Zn5TeSe4 (I-4m2) by DFT (r2SCAN) -> volume per atom 23.8 Å^3/atom